Simulation summary

MnAlIn (Imma) was studied in PET-OMat-S (machine-learned potential) (remark: not the ground state), where its formation energy equals 0.01 eV/atom.